Q: What does HSE06 hybrid DFT give for VAl2B2O7 [R32]?
A: The calculated maximum bandgap in the neighbourhood of the Fermi energy is 3.556 eV, the calculated ε(lowest unoccupied) − ε(highest occupied) is 3.556 eV and the maximum atom-resolved spin moment is 2.486 μ_B.

Q: What does optB88-vdW give for Zn_i^{0} in ZnCr2Te4 [Fd-3m] (28-atom simulation cell, with respect to the elemental phases) (remark: doubtful: it includes the strain energy of another functional's geometry)?
A: The formation enthalpy is 1.52 eV.

Task: estimate the PET-MAD-S 1.6 (machine-learned potential) result for Mo4AlSi3Ge4 [Imm2].
Answer: volume 14.3 A^3/atom

Task: estimate the HSEsol result for Ga2GeTe [I-42d].
Answer: hole eff. mass (directional harmonic avg.) 0.115 m0

Task: estimate the MACE-MPA-0 (machine-learned potential) result for Ba2Pb2TaNb3O12 [I4mm].
Answer: E_f -2.53 eV/atom

Q: What does HISS give for TaTiWMo5 [P4_2/mmc] (remark: doubtful: it includes the strain energy of another functional's geometry)?
A: The alloy formation enthalpy from the P42/mmc parent compounds TaW2Mo5 and TaTi2Mo5 is -39.91 meV atom⁻¹.

Q: What does HSE03 give for the TiV5(100) surface [Cmmm] (10.8 Å thin film)?
A: The E_vac − E_F is 4.85 eV.

Task: estimate the r2SCAN meta-GGA result for the ordered In0.8Ga0.2As(100) surface [I-4] (14.2 Å thin film).
Answer: avg. NN distance r_NN 2.592 angstrom, extent of the slab's atomic coordinates along the surface normal 12.97 angstrom and minimum nearest-neighbour distance 2.475 angstrom

Task: estimate the TASK result for an isolated sheet of Mg2VBr6 [C2/m] (2-layer slab).
Answer: ionisation energy 5.41 eV

Task: estimate the r2SCAN meta-GGA result for the (100) surface of YMnSiN [P4/nmm] (5.4 Å film) (remark: doubtful: it includes the strain energy of another functional's geometry).
Answer: surface energy γ 1.86 J/m2

Task: estimate the PET-MAD-S 1.6 (machine-learned potential) result for Cs2PbSn2Te4 [C2/m].
Answer: incompressibility 18 GPa

Q: What does DFT (PBEsol) give for Zr2FeIn [P4/mmm]?
A: The unit-cell parameter a is 3.143 angstrom, the length of lattice vector c is 7.520 angstrom, the crystal density is 7.893 g/cc, the avg. NN distance r_NN is 2.816 angstrom and the minimum nearest-neighbour distance is 2.709 angstrom.